First-principles data

## Cp adsorbed on Si-terminated C49-TiSi2(021) (axes a < c < b)
rev-vdW-DF2 results
d(C_ads–Si_surf), shortest: 1.97 Å
length of the longest C-C bond within the adsorbed species: 1.49 Å

## HCOOH(ad) → CHOH(ad) + O(ad) on EtCp/Ru(0001) (EtCp precoverage 1.9 × 10¹⁴ cm⁻²), surface cell area 1.59 nm²
optB88-vdW//rev-vdW-DF2 results
remark: not checked against measurements; an adsorbed state may be short-lived
ΔrE for separately adsorbed species: -0.42 eV

## β-Si3N4 [P63/m], Bi on Si's site, net spin 0 μB at charge -1 and 1 μB at charge -2
DD-r2SCAN results
remark: it has rearranged away from the named sites; such values missed their lab check
emission bandwidth at 0 K for hole capture by a center of charge -2: 0.52 eV

## gaseous BCl3(PH3), name: trichloro(phosphine)boron
binary-encounter-Bethe (BEB) theory on Hartree-Fock orbitals with an ωB97M-V threshold results
remark: not checked against measurements
kiz (Maxwellian, Te = 2 eV): 2.9e-16 m³/s
kiz (Maxwellian, Te = 3 eV): 2.8e-15 m³/s
kiz (Maxwellian, Te = 5 eV): 2e-14 m³/s
kiz (Maxwellian, Te = 10 eV): 1.1e-13 m³/s

## a parallel bilayer of InSe in AbbA BccB stacking, at +4% biaxial strain, sites lettered from the bottom, anions in capitals
rev-vdW-DF2 results
remark: not checked against measurements; sensitive to the choice of valence shells
van der Waals gap (distance between facing atomic planes): 2.911 Å

## Si–Cl scission by aqueous HF2⁻ in Si(OSiH3)3-Cl (cluster model for residual chlorine in SiO2), 3 extra explicit H2O, [etchant] = 1 M, associative pathway
ωB97M-V/SMD//B3LYP-D4 results
remark: this method missed its lab check
Gibbs energy of activation at 25 °C taken as the largest increase from the reactants or any preceding minimum: 39.3 kJ mol⁻¹
log10 of the pseudo-first-order Eyring rate constant per bond in s⁻¹ at 25 °C and 1 mol/L etchant: 5.9
common logarithm of the per-bond second-order rate constant k2 in L mol⁻¹ s⁻¹ (Eyring theory, 25 °C, infinite dilution): 5.9

## amorphous 3:1:1 indium-gallium-zinc oxide, O atom (bonded to 3 In; to 4 In without the defect; 3.22 Å from the defect) at interstitial H (charge -1; as H on metal; nearest metals In at 1.8 Å, Ga at 1.9 Å, In at 2.8 Å, In at 3.0 Å and In at 3.2 Å)
LAK on r2SCAN geometries results
remark: such values missed their lab check; a learned potential made the glass; usually not the lowest form at this charge
¹⁷O quadrupole coupling C_Q (eQV_zz/h): 2.63 MHz

## Cl loss from cyclo[CH(SiCl3)CHCHCHCH]* to the surface, giving cyclo[CH(SiCl2)CHCHCHCH]* + Cl*, on Co/Si-terminated CoSi(100)
RPBE//rev-vdW-DF2 results
remark: DFT didn't follow the whole path
reaction barrier measured from the adsorbed reactant: 1.01 eV
transition-state energy referenced to the vapour-phase reactant: 0.98 eV

## gaseous WCl5(NCMe), name: (acetonitrile)pentachlorotungsten
binary-encounter-Bethe (BEB) theory on Hartree-Fock orbitals with an ωB97M-V threshold results
remark: not checked against measurements; its ionization threshold is unsure; Hartree-Fock's electronic state may differ from DFT's
maximum total ionisation cross section by electron impact: 25.3 Å²
electron energy at the ionization cross section maximum: 73 eV

## low-density non-crystalline InGaZnO4 (mass density 4.75 g/cm³), O atom (bonded to 2 In and 1 Ga; 3.15 Å from the defect) at interstitial H (charge -1; as H on metal; nearest metals In at 1.7 Å, Zn at 2.8 Å, Ga at 3.6 Å and Ga at 3.8 Å)
HSE06 on r2SCAN geometries results
remark: such values missed their lab check; a learned potential made the glass; usually not the lowest form at this charge
¹⁷O quadrupole coupling C_Q (eQV_zz/h): 5.69 MHz

## Ga,F-codoped polar orthorhombic ZrO2 (Pca2₁) with Ga on 6.25% of cation sites and F on 3.12% of anion sites, stress-free, single Zr30Ga2O62F2 special quasirandom structure, collective polarization reversal through the nonpolar tetragonal intermediate
DFT (r2SCAN) results
remark: the same calculation in r2SCAN+rVV10 missed its lab check; real films switch at far lower fields
intrinsic coercive field from the maximum slope of the switching path, forward: 7.6 MV/cm
backward intrinsic coercive field (maximum-slope estimate from the switching path): 4.4 MV/cm

## cubic indium monophosphide [F-43m, no. 216], Ir dopant on an In site, M_tot = 1 μ_B at q = +1, M_tot = 2 μ_B at q = 0
hybrid DFT (HSE06) results
remark: the spin is unsure
ε(+1/0) − Ev: 0.70 eV
Ec − ε(+1/0): 0.65 eV

## clean CoSi2(111) surface with Si–Co–Si trilayer termination, intact adsorbed Sn(NMe2)4, at a coverage of 0.91/nm²
r2SCAN on r2SCAN+rVV10 geometries results
remark: partly dissociated, with a bond stretched by over 18%; at best metastable, as a reacted form is lower
adsorbate-modified work function: 3.41 eV

## fluorinated (10-10)-oriented wurtzite ZnO, fluorine areal density 11.9×10¹⁴ cm⁻², reaction Zn* + 2 F* + 2 C2H6(g) → Zn vacancy + Zn(C2H5)2(g) + 2 HF(g) at a top Zn atom (originally bonded to 4 F and 1 O), 1.34 nm² surface cell
ωB97M-V//r2SCAN+rVV10 results
remark: r2SCAN+rVV10 missed its lab check on which materials etch; the surface is metastable, as it has a lower form
overall reaction energy per atom removed: 4.64 eV

## clean Si(001)-2×1 with a single C atom immediately beneath the site, reaction PH3(g) → PH2* + H* (dissociative adsorption) at the two atoms of one dimer (bare Si and bare Si), 2.36 nm² surface cell
r2SCAN+rVV10 results
remark: not checked against measurements; the adsorbed state is at another site
adsorption energy before reaction, E(adsorbed) − E(separated): -1.20 eV

## SiHF2* → SiF2* + H* on Mo(110)
rev-vdW-DF2 results
silicon-hydrogen distance in the activated complex (bond being broken): 2.04 Å
rigid-slab imaginary frequency at the first-order saddle point, given as a positive number: 325 cm^-1
net charge on the adsorbate at the saddle point (Bader partitioning): -0.67 e
ZPE difference between transition state and initial state: -0.07 eV